Simulation summary

Crystal	Space group	Functional	Result
AgSrBa₃	No. 11	r²SCAN	electric field gradient V_zz at Sr -2.37 ×10²¹ V/m²; electric field gradient asymmetry η at the strontium nucleus 0.97; unsigned quadrupole coupling constant (QCC) of Sr 17.5 MHz; Sr NQR frequency ν_NQR (highest line) 2.68 MHz; electric field gradient V_zz at Ag 5.93 ×10²¹ V/m²; electric field gradient asymmetry η at the silver nucleus 0.40
CaAg4Al6	P-6m2	r²SCAN	mean Ca Bader volume 14.9 Å^3; mean Ag Bader volume 28.2 Å^3; mean Al Bader volume 12.3 Å^3
PdCd₆O₈	No. 225	r²SCAN	electric field gradient V_zz at Cd 6.19 ×10²¹ V/m²; electric field gradient asymmetry η at the cadmium nucleus 0.49; electric field gradient V_zz at Pd 0.00 ×10²¹ V/m²
RhAg₂NaF₆	No. 148	HSE	calculated electronic band gap 3.79 eV
C₃₀H₄₀S₂	No. 2	r2SCAN+rVV10	shortest C–H distance 1.08 Å; shortest C–C bond length 1.36 Å; shortest C–S distance 1.72 Å
Zn₂Pd₃Sc₂	No. 12	r²SCAN	position of the reflectivity dip 390 nm; R at the reflectance dip 33 %
IrRh₂V₃	No. 46	r²SCAN	saturation magnetisation μ_0M_s 0.12 T; spin polarisation P(E_F) 0.0 %
MoZrBaN₄	No. 11	r2SCAN with spin–orbit coupling	valence-band spin splitting 0.00 meV; k-linear spin-splitting coefficient of the valence band 0.00 eV Å; spin-orbit-induced spin splitting in the conduction band 0.00 meV; conduction band spin splitting parameter α_c 0.00 eV Å
Fe₂K₃Br₈	No. 2	r2SCAN+U+rVV10	orbital-resolved DOS at E_F for Fe 3d (eV⁻¹ per Fe atom) 3.18; orbital-resolved DOS at E_F for Br 4p (eV⁻¹ per Br atom) 0.24
PdIrLaCa	No. 216	r²SCAN	unscreened intraband plasma energy 2.07 eV; ħω of the lowest plasmon 10.98 eV; plasmonic figure of merit −ε′/ε″ at 633 nm 0.25; solar absorptance at zero transmittance 40 %; light transmittance τ_v of a 10 nm layer 29 %; mean imaginary part of the interband dielectric function from 800 to 2500 nm 55
YLiRbCl₅	No. 15	r2SCAN with spin–orbit coupling	valence-band spin splitting 0.00 meV; k-linear spin-splitting coefficient of the valence band 0.00 eV Å; spin-orbit-induced spin splitting in the conduction band 0.00 meV; conduction band spin splitting parameter α_c 0.00 eV Å
Ni₆NbSc	No. 25	r²SCAN	interband imaginary permittivity ε″ at 3 eV 20; interband imaginary permittivity ε″ at 5 eV 9.0
Ba3Al3N5	P-1	r²SCAN	effective electron mass at 5° to the [011] direction 0.74 m_e; effective electron mass at 9° to the [11̄1] direction 1.5 m_e; effective electron mass at 21° to the [110] direction 3.8 m_e
Ca6Au2Ga	Fmmm	r²SCAN	absorption cross section per unit volume of a small sphere in water from 400 to 700 nm 55 μm²/μm³; absorption cross section per unit volume of a small sphere in water from 700 to 1350 nm 6.0 μm²/μm³
Ag₃Pd₂La	No. 191	r²SCAN	electric field gradient V_zz at La 13.3 ×10²¹ V/m²; electric field gradient asymmetry η at the lanthanum nucleus 0.00; unsigned quadrupole coupling constant (QCC) of La 66.2 MHz; La NQR frequency ν_NQR (highest line) 14.2 MHz; electric field gradient V_zz at Pd -6.92 ×10²¹ V/m²; electric field gradient asymmetry η at the palladium nucleus 0.00
MnCa₂SbO₆	No. 2	r2SCAN+U	C44 101 GPa; C55 84.6 GPa; C66 67.4 GPa; C14 4.7 GPa; C15 -9.9 GPa; C16 -25.6 GPa
MnTl₃Na₃Br₈	No. 166	r2SCAN+U+rVV10 shifted to the HSE06 gap	ordinary-ray index of refraction at a wavelength of 589 nm 1.95; refractive index along the c axis at 589 nm 2.06
ScIn2S4	Imma	r²SCAN	mean Sc Bader volume 10.5 Å^3; mean In Bader volume 18.9 Å^3; mean S Bader volume 28.8 Å^3
Ni₃Cs₂F₈	No. 12	r2SCAN+U	shortest Ni–F distance 1.99 Å; shortest Cs–F distance 2.80 Å
AgZr₆O	No. 2	r²SCAN	reflectivity (450 nm) 54 %; reflectivity (550 nm) 54 %; reflectivity (633 nm) 55 %; reflectivity (650 nm) 56 %
CuAgZn2	P4/mmm	r²SCAN	orbital-resolved DOS at E_F for Cu 3d (eV⁻¹ per Cu atom) 0.068; orbital-resolved DOS at E_F for Ag 4d (eV⁻¹ per Ag atom) 0.037; orbital-resolved DOS at E_F for Zn 3d (eV⁻¹ per Zn atom) 0.005
C₁₅H₁₀ClNO₂	No. 2	r2SCAN+rVV10	K/G 3.03; longitudinal speed of sound 3.58 km s⁻¹; shear sound velocity 1.72 km s⁻¹; Debye-averaged speed of sound 1.93 km s⁻¹; θ_Debye 265 K; minimum lattice thermal conductivity κ_min 0.83 W m⁻¹ K⁻¹
ZrBa₄Se₆	No. 167	r2SCAN+rVV10 shifted to the HSE06 gap	calculated absorption onset relative to the band gap 0.07 eV; threshold energy for direct absorption of 10 per micrometer 2.58 eV; direct-transition absorption coefficient α(589 nm) 0.00 per μm; maximum theoretical PV efficiency for a 0.5-micrometer-thick absorber (direct absorption only) 14.4 %
AlIr₂Sc	No. 225	r²SCAN	E_form -1.09 eV atom⁻¹